Computed values

Compound; Case; Functional; Remark; log10 of the gas-surface reaction rate per open site in s⁻¹ at 1 Torr and 25 °C, gas phase as the initial state; log10 of the gas-surface reaction rate per open site in s⁻¹ at 1 Torr and 250 °C, gas phase as the initial state; log10 of the gas-surface reaction rate per open site in s⁻¹ at 1 Torr and 600 °C, gas phase as the initial state
(2×1) Si(100) with H on every dimer atom, one each; "etch step (*Si)SiF3 + HF(g) → *SiH + SiF4(g) (HF breaking the last Si-Si back bond; once the site has reacted with 2 HF), simulation cell with a 1.18 nm² cross-section parallel to the surface"; transition-state theory on RPBE//r2SCAN+rVV10; r2SCAN+rVV10 missed its lab check on barriers; -23.4; -12.3; -6.3